Simulation summary

formula, space group, method, magnitude of the spin contribution to the manganese magnetic moment in the presence of SOC [μB], magnitude of the spin contribution to the tellurium magnetic moment in the presence of SOC [μB], total spin moment (SOC included) [μB per formula unit]
TlCuMnTe2Se, P21/m, r2SCAN+rVV10, 3.75, 0.11, 3.40